Computed values

We ran ωB97M-V//ωB97X-D3(BJ) on gaseous ZnMeI (name: iodo(methyl)zinc) (remark: not checked against measurements; probably a little low, as the bonds to iodine come out too short) and found that its anion vertical detachment energy is 1.40 eV.
When gaseous WI (name: tungsten monoiodide) is calculated with ωB97M-V//ωB97X-D3(BJ) (remark: not checked against measurements; includes a large, rough spin-orbit shift; a ground state's spin is unsure; probably a little low, as the bonds to iodine come out too short), the anion vertical detachment energy is 1.83 eV.